First-principles data

| Formula | Space group | System | Functional | Remark | Result |
|---|---|---|---|---|---|
| TiS3 | P21/m, #11 | Be_S center (site 3 of 3), 1 of 24 replaced | hybrid DFT (HSE06) | doubtful: the moment doesn't fit the electron count, so bands are partly filled on this k-mesh | calculated gap between filled and empty levels 0.000 eV; net spin moment of the cell 1 μB; largest spin moment on one atom 0.370 μB |
| MgVO3 | Cmcm | Nb substituting for Mg, 1 in 6 | hybrid DFT (HSE06) | - | calculated gap between filled and empty levels 0.333 eV; net spin moment of the cell 9 μB; largest spin moment on one atom 1.525 μB |
| ordered Ta0.25Nb0.75P | P1, #1 | - | hybrid DFT (HSE06) | - | calculated gap between filled and empty levels 0.047 eV |
| Ga3AlN3P | R3m, #160 | As_N center, dopant: As, 16.7% | DFT (PBEsol) | - | calculated gap between filled and empty levels 0.000 eV |
| In7NP6 | Imm2, #44 | - | vdW-DF-C09 | - | calculated gap between filled and empty levels 0.000 eV |
| MgAg2GeTe4 | I-42m, #121 | neutral Mg_Ge center, 32 atoms/cell | hybrid DFT (HSE06) | - | calculated gap between filled and empty levels 0.000 eV; net spin moment of the cell 1.999 μB; largest spin moment on one atom 0.145 μB |
| Ni2Mo3O8 | P63mc, #186 | Sb_Mo center, 1 of 6 replaced | DFT (r2SCAN) | doubtful | calculated gap between filled and empty levels 0.401 eV |
| Bi2S3 | P-1, #2 | neutral Va_S center (6-fold site), 30 atoms/cell | OFR2 | - | calculated gap between filled and empty levels 0.000 eV |
| CaAgAsO4 | I-4, #82 | neutral Ag_As center, 28 atoms/cell | GW (G0W0 from r2SCAN) | - | calculated gap between filled and empty levels 1.614 eV |
| Hf4ZrS2Se8 | P3m1, #156 | Lu_Hf center (site 4 of 4), 1 of 12 replaced | DFT (LDA) | - | calculated gap between filled and empty levels 0.000 eV |
| YLuGe2O7 | C2, #5 | neutral Va_Ge center, 33 atoms/cell | DD-RSH-CAM | - | calculated gap between filled and empty levels 4.665 eV; net spin moment of the cell 4 μB; largest spin moment on one atom 0.994 μB |
| H2CuSe2O6 | P21/c, #14 | Al_Cu center, 1 of 4 replaced | PBE0 | not the ground state | calculated gap between filled and empty levels 0.000 eV; net spin moment of the cell 2 μB; largest spin moment on one atom 0.631 μB |
| Nb3Ga2C | P4132, #213 | - | SCAN+rVV10 | - | calculated gap between filled and empty levels 0.000 eV |
| ZrSn4S7Se3 | P3m1 | I substituting for Se (site 1 of 3), 1 in 9 | HSE06+D3(BJ) | - | calculated gap between filled and empty levels 0.000 eV |
| MgMnIn4S8 | R3m, #160 | Cl_S center (next to 3 In and 1 Mg), 1 of 16 replaced | SCAN+rVV10 | not the ground state; doubtful: the moment doesn't fit the electron count, so bands are partly filled on this k-mesh | calculated gap between filled and empty levels 0.000 eV |
| antiperovskite Sr3SnO | - | Si_Sn center, 1 of 7 replaced | DFT (PBEsol) | - | calculated gap between filled and empty levels 0.000 eV |
| stannite Cu2CdGeSe4 | - | Fe_Cu center, 1 of 8 replaced | r2SCAN+rVV10 | - | calculated gap between filled and empty levels 0.000 eV |
| C40 WSi2 | - | Y_W center, 1 of 9 replaced | hybrid DFT (HSE06) | - | calculated gap between filled and empty levels 0.000 eV |
| W2CrTeO12 | P1, #1 | neutral Va_W center (5-fold site), 32 atoms/cell | BEEF-vdW | - | calculated gap between filled and empty levels 0.444 eV |
| Ga6AlAs5Sb2 | P1, #1 | Te_Sb center (next to 3 Al and 1 Ga), 1 of 6 replaced | DFT (PBEsol) | - | calculated gap between filled and empty levels 0.000 eV |
| Sb4Te3 | C2/m, #12 | Sn_Sb center (site 4 of 4), 1 of 24 replaced | r2SCAN+D3(BJ) | - | calculated gap between filled and empty levels 0.000 eV |
| Po2Bi2Se | R-3m, #166 | Br_Se center, 1 of 7 replaced | r2SCAN+D3(BJ) | - | calculated gap between filled and empty levels 0.000 eV |
| kesterite Cu2ZnSnS4 | - | Hf_Zn center, 1 of 5 replaced | HLE16 | - | calculated gap between filled and empty levels 0.000 eV |
| Ba3MnSn2O9 | P-3m1 | neutral Sn vacancy, 30-atom cell | hybrid DFT (HSE06) | - | calculated gap between filled and empty levels 0.719 eV; net spin moment of the cell 6 μB; largest spin moment on one atom 2.932 μB |
| Mo3S3Se2Te | P3m1, #156 | neutral Va_S center (site 2 of 3), 36 atoms/cell | r2SCAN+D3(BJ) | - | calculated gap between filled and empty levels 0.000 eV |
| BiIn3Sb2Te9 | P1 | neutral Te vacancy (site 3 of 9), 30-atom cell | DFT (LDA) | - | calculated gap between filled and empty levels 0.000 eV |
| BaMnCO3F2 | P63/m, #176 | neutral Va_Mn center, 48 atoms/cell | PBE0 | - | calculated gap between filled and empty levels 0.851 eV; net spin moment of the cell 23 μB; largest spin moment on one atom 4.317 μB |
| TiSn4Se10 | P-3m1 | Sb substituting for Se (site 3 of 5), 10% Sb | r2SCAN+D3(BJ) | - | calculated gap between filled and empty levels 0.000 eV |
| CsNiF3 | R3m | Mn substituting for Ni (site 1 of 2), 1 in 6 | AM05 | - | calculated gap between filled and empty levels 0.295 eV |
| Ca3SiO | Imma, #74 | C_O center, 1 of 6 replaced | DFT (PBEsol) | doubtful: the moment doesn't fit the electron count, so bands are partly filled on this k-mesh | calculated gap between filled and empty levels 0.000 eV |
| NaAgTl2F6 | R3, #146 | Si_Tl center (6-fold site), 1 of 6 replaced | r2SCAN50 | - | calculated gap between filled and empty levels 3.805 eV; net spin moment of the cell 1 μB; largest spin moment on one atom 0.509 μB |
| cubic Ca2Sn | Fm-3m, #225 | As_Sn center, 1 of 8 replaced | hybrid DFT (HSE06) | - | calculated gap between filled and empty levels 0.000 eV |